Computed values

monoclinic Sc2TiSiO7 [Cm, no. 8]
functional: HSE03
remark: doubtful: it includes the strain energy of another functional's geometry
energy of mixing from Sc2Si2O7 and Sc2Ti2O7 in the C2/m structure: 9.930 meV/atom